Simulation summary

Cs2SiH2F4 [C2/m] | SevenNet-l3i5 (machine-learned potential) | atomic volume: 19.2 A^3/atom